Computed values

According to MACE-MPA-0 (machine-learned potential), ThSnS$_3$ [No. 11] has a B$_0$ of 43 GPa.

According to PBEsol, Sr$_2$Ca$_4$SeTe$_5$ [No. 12] (-1% [010] uniaxial strain) has a harmonic mean of the directional hole effective masses of 0.323 m0, an E(ε) − E(0) of 0.567 meV atom⁻¹ and a uniaxial tensile stress (negative in compression) of -0.546 GPa.

According to rVV10, C20H13Br2As [P-1] has a ΔE$_f$ of 0.0 eV atom⁻¹.

According to r²SCAN, TiZrVTe$_6$ [No. 8] (+0.8% equibiaxial strain in (001)) has a N(E) within ~0.2 eV of E$_F$ of 0.365 states/eV per atom, a degree of spin polarisation around E$_F$ of 42.43 % and a maximum spin magnetic moment on a single atom of 1.900 Bohr magnetons.